Q: What does DFT (PBE) give for WCd2ZnN4 (Pc) (remark: doubtful: it includes the strain energy of another functional's geometry)?
A: The energy of mixing from Zn3WN4 and Cd3WN4 in the Pmn21 structure is -0.544 meV/atom.